We ran PBEsol on HSE06 geometries on substitutional Os on the Zr site (Os_Zr) in m-ZrO₂ (charge -1, spin 1/2, about C1 symmetry, nucleus: Zr with 7 O at 2.04 to 2.29 Å, 3.34 Å from the atom with the most spin) (remark: hardly checked against measurements for such a metal; the isotropic part lacks core polarization) and found that its ⁹¹Zr anisotropic hyperfine coupling constant b (A∥ = a + 2b) is -0.90 MHz.